Calculated properties

With r2SCAN, we obtain for SiS2 in Pna21 (temperature: 300) a lattice thermal conductivity along c at 300 K by the Boltzmann equation in r2SCAN of 8.33 W/(m K).
Calculations on V5MoN6 in P-62m with r2SCAN yield a magnetic moment of 0.00 μB/atom.
With HSE06, we obtain for Na3PO4 in Pmn2_1 a theoretical least direct gap of 5.80 eV.
Calculations on pyrochlore Pb2Ta2O7 in Fd-3m with HSE06 yield an electronic permittivity of 5.64, a lowest optical vibration at Γ of -121 cm⁻¹ and a highest vibration at Γ, with the longitudinal shift of 857 cm⁻¹.
Calculations on orthorhombic MgSnN2 with full matrix elements in PBEsol, on HSE06's bands yield an electron mobility from full matrix elements of 880 cm²/(V s).
Calculations on Be4B6O12Se in I-43m with DD-r²SCANH with spin-orbit coupling yield an excess of the least direct gap over the band gap by DD-r2SCANH of 0.00 eV.
With r2SCAN, we obtain for L12 Co3Pt a bulk modulus of 207 GPa.
Calculations on Pt3In2S2 in R-3m with r2SCAN yield a root-mean-square Fermi velocity of 3.09 10⁵ m/s, a plasma frequency along a of 1.85 eV, a plasma frequency along b of 1.85 eV and a plasma frequency along c of 1.50 eV.
Calculations on the Mg2Be8Se7S3(1 0 0) surface in P-4m2 with r²SCAN+rVV10 yield a surface energy of 0.72 J/m2.
Calculations on the CaAg2Si2(1 1 0) surface in I4/mmm with r2SCAN yield a surface energy of 1.05 J/m2.
With r²SCAN+rVV10, we obtain for CsNaPdP2 in Cmcm a bulk modulus of 32 GPa.
With r2SCAN, we obtain for the InN(21-30) surface a surface energy of 1.53 J/m2.
Calculations on the (11-20) surface of Zr3Os4Al in R-3m with r2SCAN yield a work function of 4.41 eV.
With HSE06, we obtain for ZnBeS2 in I-42d a theoretical least direct gap of 4.15 eV.
Calculations on the SiO2(0 1 0) surface in C2 with r2SCAN yield a surface energy of 2.26 J/m2. When SiO2 (amorphous) is measured, the mean surface energy is 0.27 J/m² (surface enthalpy).
Calculations on BaSn5S6 in P2_1 with r²SCAN+rVV10 yield a bulk modulus of 36 GPa.
Calculations on InSbTe3 in R3m with r²SCAN+rVV10 yield a density of 5.81 g/cm³, an energy above competing phases of 42 meV/atom and a cohesive energy of 2.82 eV/atom.
Calculations on HgWAsPSe2 in P3m1 with a fit to the RPA's screening (on r²SCAN's bands) yield an inverse range of the screening of 1.27 Å⁻¹.
Calculations on Li16Cu5Al11 in I-43m with r2SCAN yield a magnetic moment of 0.00 μB/atom.
With r2SCAN, we obtain for LiCu2TaS4 in P-42m (temperature: 300) a lattice thermal conductivity in its best direction at 300 K by the Boltzmann equation in r2SCAN of 6.60 W/(m K), a mean lattice thermal conductivity with one isotope of each element at 300 K by the Boltzmann equation in r2SCAN of 5.08 W/(m K), a share of the heat-carrying phonons' scattering that is by four-phonon collisions at 300 K by the Boltzmann equation in r2SCAN of 11.8 %, a free path beyond which half of the heat is carried at 300 K by the Boltzmann equation in r2SCAN of 76.6 nm, a lattice thermal conductivity along a at 300 K by the Boltzmann equation in r2SCAN of 6.60 W/(m K) and a lattice thermal conductivity along b at 300 K by the Boltzmann equation in r2SCAN of 6.60 W/(m K).
Calculations on TaPd4 in I4/m with phonons alone in r²SCAN, at 300 K yield a mean free path of electrons at 300 K in r2SCAN of 4.7 nm.
With HSE06, we obtain for CoAu2AlO4 in P2/m a theoretical least direct gap of 2.06 eV and a theoretical band gap with spin-orbit coupling of 1.23 eV.
Calculations on SmHgW2O8 in P-1 with r²SCAN+rVV10 yield a density of 8.16 g/cm³.
Calculations on the (112) surface of AgMg2GaS4 in I-42m with r2SCAN yield a surface energy of 0.75 J/m2.
Calculations on BeZn2GeP2Se2 in P-4m2 (temperature: 300) with r2SCAN yield a lattice thermal conductivity in its best direction at 300 K by the Boltzmann equation in r2SCAN of 32.03 W/(m K), a mean lattice thermal conductivity with one isotope of each element at 300 K by the Boltzmann equation in r2SCAN of 30.63 W/(m K), a share of the heat-carrying phonons' scattering that is by four-phonon collisions at 300 K by the Boltzmann equation in r2SCAN of 8.3 %, a free path beyond which half of the heat is carried at 300 K by the Boltzmann equation in r2SCAN of 237.5 nm, a lattice thermal conductivity along a at 300 K by the Boltzmann equation in r2SCAN of 32.03 W/(m K) and a lattice thermal conductivity along b at 300 K by the Boltzmann equation in r2SCAN of 32.03 W/(m K).
Calculations on marcasite-type OsP2 in Pnnm with r2SCAN yield a highest vibration at Γ, without the longitudinal shift of 538 cm⁻¹, a share of the strongest infrared line in the strength of all of 38 %, a strength of the strongest infrared line of 972 km/mol per formula unit, a strength per volume of all the infrared lines of 56.94 km/mol per Å³ and a frequency of the strongest infrared line of 255 cm⁻¹.
Calculations on Fe3Rh2 in R-3m with r2SCAN yield a bulk modulus of 201 GPa.
With a fit to the RPA's screening (on r²SCAN's bands), we obtain for TlAlSiO4 in Pnma an inverse range of the screening of 1.29 Å⁻¹.
Calculations on Zr5Si4O2S4 in I4mm with r2SCAN yield a theoretical band gap of 0.00 eV.
With phonons alone in r²SCAN, at 300 K, we obtain for In3SnO6 in R3 a mean free path of electrons at 300 K in r2SCAN of 6.6 nm.
Calculations on ScAlO3 in C2/m (temperature: 300, grain: 20) with Boltzmann equation in the hybrid HSE06 yield a mean lattice thermal conductivity at 300 K by the Boltzmann equation in HSE06 of 25.91 W/(m K), a lattice thermal conductivity in its worst direction at 300 K by the Boltzmann equation in HSE06 of 16.99 W/(m K), a ratio of the best direction's lattice thermal conductivity to the worst's at 300 K by the Boltzmann equation in HSE06 of 2.18, a mean width of the phonons, as a share of their frequency, at 300 K by the Boltzmann equation in HSE06 of 0.91 %, a share of the lattice thermal conductivity that is tunnelling between modes at 300 K by the Boltzmann equation in HSE06 of 1.32 % and a mean lattice thermal conductivity in HSE06 at 300 K in grains of 20 nm of 8.5 W/(m K).
With HSE06, we obtain for Y5Bi2O6F9 in C2 a theoretical band gap of 4.80 eV.